{"formula": "Li3CuV4O12", "sg": "C2", "xc": "r²SCAN+rVV10", "average volume per atom [Å³/atom]": 11.8}